cubic Y2O3 (space group Ia-3), Ge on Y's site next to Ge on Y's site, in its lowest form at each charge / HSE06 hybrid DFT (remark: its two charges lie on unlike sites or axes; not checked against measurements) / defect level E(+2/0) − Ev, hydrostatic strain with ΔV/V₀ = -1.5% 3.476 eV / defect level E(+2/0) − Ev, hydrostatic strain with ΔV/V₀ = +1.5% 3.276 eV / ε(+2/0) − E_VBM at -2% (001) biaxial strain, lowest-energy orientation 3.521 eV / ε(+2/0) − E_VBM at +2% (001) biaxial strain, lowest-energy orientation 3.248 eV / Fermi level above EV at which the stable charge state changes between +2 and 0, for the lowest-energy defect orientation at -1% strain under uniaxial stress along [110] 3.401 eV / Fermi level above EV at which the stable charge state changes between +2 and 0, for the lowest-energy defect orientation at +1% strain under uniaxial stress along [110] 3.369 eV
monoclinic ZrO2 (space group P21/c), Sr on Zr's site next to interstitial F, in its lowest form at each charge / HSE06 hybrid DFT (remark: not checked against measurements) / V_rel (q = -3, EF = VBM) 15.0 Å3 / relaxation volume for q = -3, EF at the CBM 16.7 Å3 / dΔE_f/dε for (001) in-plane biaxial strain (positive in tension), q = -3, εF = 0 at the VBM -315 meV/% / formation energy change per unit tensile strain under [100] uniaxial stress, q = -3, EF at the valence band maximum -139 meV/%
the gas-phase dissociative ionization e⁻ + BCl2(hfac) → BCl(hfac) + Cl⁺ + 2 e⁻, hfac: hexafluoroacetylacetonato / B2GP-PLYP-D3(BJ)//ωB97X-D3(BJ) (remark: not checked against measurements) / thermochemical onset at 0 K 15.50 eV
rutile SnO2(110) fluorinated to a coverage of 9.3 F atoms/nm², reaction Sn* + F* + Ga(NMe2)3(g) → Sn(NMe2)* + GaF(NMe2)2(g) at a top Sn atom (originally bonded to 5 O and 1 F), periodic surface cell, 1.29 nm² in area / r²SCAN+rVV10 (remark: not checked against measurements; a ligand is more a radical than an anion; electrons also move or pair; its electronic state is in doubt; sensitive to the slab's thickness) / reaction energy for uptake of the ligand -0.88 eV
amorphous multicomponent oxide with In, Ga and Zn cations in a mole ratio of 1:4:1, O atom (bonded to 2 Ga and 1 Zn; 3.78 Å from the defect) at interstitial H (charge -1; as H on metal; nearest metals In at 1.9 Å, In at 2.1 Å, Ga at 2.8 Å, In at 3.0 Å and Ga at 3.0 Å) / r2SCAN meta-GGA (remark: such values missed their lab check; a learned potential made the glass; usually not the lowest form at this charge) / ¹⁷O quadrupolar coupling constant C_Q 3.99 MHz / EFG asymmetry parameter η 0.75
orthorhombic antipolar HfO2 (space group No. 61, Pbca) containing potassium on 6.25% of its cation sites and charge-balancing oxygen vacancies on 4.69% of its O sites, σ = 0, single SQS configuration, Hf30K2O61 / r²SCAN+rVV10 / mean Bader charge on K atoms 0.81 e / mean Bader charge on Hf atoms 2.72 e / mean Bader charge on O atoms -1.36 e
the aqueous cleavage of the Si-O bond of Si(OH)3-OH by acid hydrolysis with H3O⁺, 6 further explicit waters, etchant at 1 mol/L, associative path / B3LYP-D4/C-PCM (remark: this method missed its lab check; probably too high, as the hydronium must stay beside the bond) / rise in G at 25 °C evaluated between the same two points as the ωB97M-V barrier 63.9 kJ/mol
fluorinated α-phase Al2O3(0001) with 10.2 F per square nanometre, ligand transfer F* + SiCl2(CH3)2 → Cl* + SiFCl(CH3)2, which hands Cl to a top Al atom (originally bonded to 2 O and 2 F), periodic surface cell, 1.37 nm² in area / RPBE//r²SCAN+rVV10 (remark: not checked against measurements; the starting site has a lower form) / relative energy of the most stable bound configuration found, referenced to the separated reactants -0.12 eV / energy change from the most tightly bound state found to the separated products -0.04 eV
reaction COH* → OH* + C* on Al/Cu-terminated η2-CuAl(001) (axes b < c < a) / RPBE//rev-vdW-DF2 / activation barrier relative to the adsorbed reactant 0.10 eV
the reaction PH* → H* + P* on Rh(100) / harmonic transition-state theory on optB88-vdW//rev-vdW-DF2 (remark: the same calculation in rev-vdW-DF2 missed its lab check on barriers; the saddle is mainly another motion than the bond's breaking) / lg(k_fwd/s⁻¹) at 200 °C 7.2 / lg(k_fwd/s⁻¹) at 300 °C 8.2 / lg(k_fwd/s⁻¹) at 400 °C 9.0 / log10 of the reverse rate constant in s⁻¹ at 300 °C, per site at unit coverages 4.2
ZrCl4-then-Si2H6 thermal ALD process for ZrSi2 on Si-terminated ZrSi2(021) (axes c < a < b), doses: 10 Pa for 2 s then 100 Pa for 10 s, with 5 s purges / a mean-field microkinetic model on rev-vdW-DF2 (worse than guessing on published processes) (remark: this model missed its lab check; some by-products' volatility is assumed; whether it grows is reversed if a metal atom can join or leave the film with one halogen; no growth of ZrSi2; that may be false, as this functional puts deposition too far uphill) / net Si loading per cycle at T = 100 °C 0.00 atoms/nm² / net Zr loading per cycle at T = 100 °C 0.00 atoms/nm² / net Si loading per cycle at T = 200 °C 0.00 atoms/nm² / net Zr loading per cycle at T = 200 °C 0.00 atoms/nm² / net Si loading per cycle at T = 300 °C 0.044 atoms/nm² / net Zr loading per cycle at T = 300 °C 0.022 atoms/nm²
gas-phase reaction MoOCl3 + (CH3)2NNH2 → MoO(CH3N(CH3)NH)Cl2 + HCl / r²SCAN-D4//ωB97X-D3(BJ) (remark: the same calculation in ωB97M-V missed its lab check on activation energies) / Δ‡H at 298 K (doublet PES, referenced to separated reactants) -32.2 kJ/mol
clean GaAs(110) with its in-plane lattice constants changed by −3.0%, neutral Si atom on Ga's site, slab model with a 1.27 nm² lateral cell / r²SCAN+rVV10 / q_Bader(Si), first atomic layer 0.94 e / q_Bader(Si), second atomic layer 1.31 e / Bader charge of the Si atom in the third atomic layer 1.35 e / net atomic charge of Si from Bader analysis, fourth atomic layer 1.41 e / sixth-layer Si Bader charge 1.18 e
bare GaN(10-10), etch step *GaBr + HBr(g) → *GaBr-Br + H (on 1 N), where Br is shared with Ga (HBr splitting its H-Br bond; once the site has reacted with 1 HBr), 0.99 nm² cell / r²SCAN+rVV10 (remark: not checked against measurements; a barrierless path may exist; the molecule first splits at other atoms; the product isn't quite the equation's; the saddle may be that of another motion) / energy barrier for the reverse reaction, starting from an intermediate 2.46 eV
zinc selenide, Bi on the Zn site, μi = μi(pure element) for every species / HSE06 hybrid DFT (remark: not checked against measurements) / defect formation energy at mid-gap 2.53 eV / thermodynamically stable charge state at EF = E_VBM + Eg/2 1 e / formation energy E_f of the defect with charge +1 for a Fermi level at the top of the valence band 1.32 eV / formation energy E_f of the defect with charge 0 for a Fermi level at the top of the valence band 3.37 eV
NH4⁺-assisted cleavage by F⁻ of the Ge–Si bond in a GeH2(OH)-SiH3 cluster representing SiGe in water, associative reaction path, 1 M etchant as a preformed complex, 3 added explicit waters / PBE0-D3(BJ)/SMD//B3LYP-D4 (remark: this method missed its lab check; the change with temperature is unreliable; ωB97M-V's barriers for Ge and SiGe are far above those from measured etch rates) / base-10 logarithm of the per-bond Eyring rate in s⁻¹ at 80 °C and a pre-associated etchant concentration of 1 mol L⁻¹ -8.5
CaF2 (space group Fm-3m), La on Ca's site next to O on F's site, charge 0 / r2SCAN meta-GGA / F Bader charge averaged over 3 atoms located 2.4 Å from the center of the defect -0.83 e / Ca Bader charge averaged over 3 atoms located 2.9 Å from the center of the defect 1.67 e / F Bader charge averaged over 3 atoms located 3.0 Å from the center of the defect -0.84 e / F Bader charge averaged over 4 atoms located 3.6 Å from the center of the defect -0.85 e / net atomic charge from Bader analysis for one F atom 4.0 Å from the center of the defect -0.85 e
Si dangling bond back-bonded to three O atoms near the interface of SiO2 on Si0.75Ge0.25(110) strained to Si, 4.3 Å into the amorphous SiO2 from interface 2, total charge 0, reaction: Si-H → bare Si + H on a nearby anion / r2SCAN meta-GGA (remark: one path at one site in one model; the products have a lower arrangement; only H's modes are counted; the same calculation in HSE06 missed its lab check) / ΔZPE of the forward barrier for H -0.094 eV / ΔE_ZPE‡ (forward, D) -0.066 eV / ZPE(transition state) − ZPE(final state) for hydrogen -0.159 eV / ΔZPE of the reverse barrier with deuterium -0.112 eV / zero-point energy of the products minus that of the reactants, with hydrogen 0.065 eV / difference in zero-point energy between products and reactants, with deuterium 0.046 eV
4H-silicon carbide, Be-S pair (Be(Si)–S(C)), 4H polytype, charge +1, spin 1/2, on the hexagonal site of Si and the quasi-cubic site of C, about C1 symmetry, nucleus: Si with 4 C at 1.87 to 1.90 Å, 1.87 Å from the atom with the most spin / r²SCAN on HSE06 geometries (remark: the isotropic part lacks core polarization) / ²⁹Si Fermi contact term 22.6 MHz / ²⁹Si anisotropic hyperfine parameter b (with A∥ = a + 2b) -1.41 MHz
amorphous In-Zn oxide (In:Zn = 5:1), O atom (neighbours Zn at 2.02 Å (which has 5 O), In at 2.14 Å (6 O), In at 2.24 Å (5 O), In at 2.29 Å (5 O)), defect-free, quenched sample 4 / r2SCAN meta-GGA (remark: not checked against measurements; a learned potential made the glass) / initial-state O 1s core-level binding energy shift relative to the O average in the defect-free film 0.46 eV
amorphous InGaZnO4 with 6.9 OH per nm², band of the In-O stretch of O bonded to two Ga and In (mixed with the Ga-O stretch of O bonded to two Ga and In; skeletal bend at Ga bonded to five O; one mode per cell) at the reacting site before the step O-GaMe2* + H2O → O-GaMe(OH)* + CH4 (earlier: GaMe3 binds at O-H and loses Me as CH4), 1.2 nm² cell / GGA-PBEsol (remark: such values missed their lab check in r2SCAN+rVV10; one small patch, and a learned potential made the glass; noisy force constants) / harmonic frequency 641 cm-1
Al2SiO5/GaN(0001) interface, Ga atom (bonded to 4 N at 1.93 to 1.99 Å; 3.4 Å from the defect's centre; 4.2 Å into the GaN from the interface at the N face (000-1) of GaN) at interstitial H (charge +1; 5.4 Å into the GaN from the interface at the N face (000-1) of GaN) in a stack / HSE06 ΔSCF (remark: atoms' shifts narrowly missed their lab check; one small model of the interface) / shift in the gallium 2p core-electron binding energy from its mean inside the pristine GaN 0.50 eV
Ti substituting for Co at the Σ11 (113)[1-10] symmetric tilt grain boundary in fluorite CoSi2, 1.07 solute atoms per nm² / GGA-PBEsol (remark: not checked against measurements) / energy of segregation from the same kind of site in bulk CoSi2 to the most stable site (negative if bound) -1.20 eV
homogeneous gas-phase protolytic reaction between In(CH3)3 and CH3CH2OH producing In(CH3CH2O)(CH3)2 and CH4 / CCSD(T)//ωB97X-D3(BJ) / 298 K reaction enthalpy -75.5 kJ/mol
HfO2 (space group Pca21), C on O's site next to Mg on Hf's site, charge +2, at a 3-fold site of O, C1 symmetry / r2SCAN meta-GGA / average distance between the defect C atom and 2 neighboring O atoms 1.310 Å / total spin magnetic moment 0 μ_B
Pt at the coincidence interface of Mo(110) with bcc Ta(110), one solute atom per 0.63 nm², matched at 9:8 surface cells, rotated by 19.5°, Ta strained by 1.1% and 1.1% / RPBE (remark: the same calculation in r2SCAN missed its lab check; an idealized interface, with no sites tried inside the Ta; an atom of the conductor has entered the other material) / solute-induced change in the work of separation per solute atom in the Rice-Wang model, solute on the Ta side after fracture (negative = embrittling) -1.60 eV
amorphous In-Ga-Zn oxide (In:Ga:Zn = 1:3:6), Zn atom (bonded to 5 O at 1.93 to 2.41 Å), defect-free, quenched sample 6 / r²SCAN with semicore states (remark: such values missed their lab check; a learned potential made the glass) / ⁶⁷Zn NQCC (C_Q) 18.7 MHz
intermediate in the aqueous cleavage of the Si-H bond of Si(SiH3)3-H (a cluster model of silicon) by HF2⁻, no further explicit waters, etchant at 1 mol/L, associative path; at this point: adduct / ωB97M-V/SMD//B3LYP-D4 / Wiberg bond index (WBI) for the Si-H bond to the departing group 0.48 / central Si atomic charge (IAO) 0.41 e / intrinsic atomic orbital (IAO) charge of the departing hydrogen -0.32 e / Wiberg bond order (WBO) of the new silicon–fluorine bond 0.38
step Si3H8* → SiH3SiHSiH3* + H* on Cl-precovered CsCl-type RuSi(110) (Ru/Si termination, 7.2 Cl nm⁻²), slab area 0.97 × 10⁻¹⁴ cm² per cell / rev-vdW-DF2 (remark: the barrier may be too high, as the path starts above the reactants' lowest state; the surface itself rearranges) / Si-H bond length in the transition state (breaking bond) 2.53 Å / ν_imag of the transition state (magnitude, slab frozen) 426 cm-1 / net adsorbate charge at the transition state from Bader analysis 0.46 e / change in forward activation energy on including zero-point energy 0.00 eV
tantalum nitride (space group P-6m2, No. 187), unsupported (0001) film with a thickness of 1.3 nm, made, 9 atomic layers, Ta-terminated on both sides, ordered O adlayer of 6.7 atoms/nm² on the top surface, T = 300 K, transport along [11-20] / PBEsol + non-self-consistent spin-orbit coupling on rescaled r²SCAN geometries (remark: not checked against measurements; a slightly lower magnetic state may exist; for the clean film: functionals differ widely on its moments) / ballistic conductance normalized to the clean-film value in the same crystallographic direction 0.909
a parallel bilayer of GaSe-type AlSe on HfSe2 in AbC BccB stacking, sites lettered from the bottom, anions in capitals, strained to a common lattice / HSE06 on r²SCAN+rVV10 geometries (remark: not checked against measurements) / zone-center VBM energy with the top-side vacuum level set to zero -6.080 eV / proportion of the valence-band-edge state localised in layer 1 from the bottom 100 % / proportion of the valence-band-edge state localised in layer 2 from the bottom 0.00 % / M-valley conduction band edge Ec relative to the vacuum level on the upper side -4.815 eV / layer-projected weight of the conduction band minimum (CBM) on layer 1 from the bottom 100 % / layer-projected weight of the conduction band minimum (CBM) on layer 2 from the bottom 0.00 %
Ru(0001), with a quarter layer of O in hcp hollows (2×2), surface Ru atom (bonded to H and 9 Ru, and to Si of the adsorbate; 1.1 Å below the adsorbate-free surface's top heavy atom) beside reacted SiH2(NEt2)2 (split into C8H20N2Si (on O and Ru) and 2 × H (on Ru)), coverage 0.57 per nm² / r²SCAN+rVV10 (remark: other products may be lower) / length of the Ru–H bond 1.66 Å / shortest Ru–Ru bond 2.62 Å / longest Ru–Ru bond length 2.79 Å / surface–adsorbate Ru–Si bond length 2.57 Å